{"compound": "Ba2CeGeO6", "space_group": "Fm-3m", "method": "r2SCAN", "distance to the next conduction band [eV]": 0.27, "hole mass [m_e]": 2.6, "hole density of states mass [m_e]": 8.9, "effective density of valence states at 300 K [per cm³]": 6.6e+20, "distance to the next valence band [eV]": 0.00}
{"compound": "YFeCoSi2", "space_group": "I-4m2", "method": "r2SCAN", "bulk modulus [GPa]": 122}